With optB88-vdW//rev-vdW-DF2, we obtain for the reaction CHCCHCH(O)CCHC* → CHCCH(O)CHCCH* + C* on Rh(100) (remark: the same calculation in rev-vdW-DF2 missed its lab check) an activation barrier from the adsorbed reactant of 1.05 eV.
Calculations on the reaction Ru(Me-amd)2(CO)2* → Ru(Me-amd)2(CO)* + CO* on Ru(10-15) precovered with 5.9 Al per nm² (1.69 nm² cell, Me-amd: N,N'-dimethylacetamidinate) with rev-vdW-DF2 (remark: this method missed its lab check on clean surfaces' barriers; only an estimate, as no saddle converged; further bonds break past the saddle) yield an activation barrier from the adsorbed reactant of 0.40 eV and an energy of the transition state relative to the gas-phase reactant of -3.77 eV.
With r2SCAN+rVV10//rev-vdW-DF2, we obtain for the reaction Ir(EtCp)(chd)* → Ir(EtCp)* + chd* on Ir(211) precovered with 7.7 NH per nm² (1.82 nm² cell, chd: 1,3-cyclohexadiene) (remark: the same calculation in rev-vdW-DF2 missed its lab check on clean surfaces' barriers; an adsorbate's ring lies on the surface, and has nearly left its metal; the barrier may be too high, as the path starts above the reactants' lowest state) an activation barrier from the adsorbed reactant of 1.21 eV.
Calculations on the reaction cyclo[C(CHCH3)CHCHCHCH]* → cyclo[C(CCH3)CHCHCHCH]* + H* on Co/Si-terminated CoSi2(110) with RPBE//rev-vdW-DF2 yield an activation barrier from the adsorbed reactant of 1.15 eV and an energy of the transition state relative to the gas-phase reactant of 0.61 eV.
With RPBE//rev-vdW-DF2, we obtain for the reaction CO* → C* + O* on Mo(110) precovered with 8.9 Cl per nm² (1.12 nm² cell) (remark: the barrier may be too high, as the path starts above the reactants' lowest state) an activation barrier from the adsorbed reactant of 1.59 eV and an energy of the transition state less that on the clean surface, both relative to the gas of 1.79 eV.